Calculated properties

[DD-RSH-CAM] tetragonal AcSF [P4/nmm], point defect Fe_Ac: transition level ε(0/+1) measured from the VBM = 0.38 eV, transition level ε(0/+1) measured down from the CBM = 3.20 eV, transition level ε(-1/0) measured from the VBM = 1.27 eV, transition level ε(-1/0) measured down from the CBM = 2.30 eV
[PBE0] Si2N2O [Cmc21], F on O's site next to O on N's site: transition level ε(0/+2) measured from the VBM = 2.98 eV, transition level ε(-2/0) measured from the VBM = 5.74 eV
[r2SCAN with HSE06 band edges] trigonal BaZnO2 (barium zincate) [P3121], point defect Ba_Zn: transition level ε(0/+1) measured from the VBM = 0.93 eV, transition level ε(0/+1) measured down from the CBM = 3.01 eV
[HSE06] SrLa2S2F4 [I4/mmm], S vacancy (remark: further charges may be stable): transition level ε(+1/+2) measured from the VBM = 2.22 eV, transition level ε(+1/+2) measured down from the CBM = 0.53 eV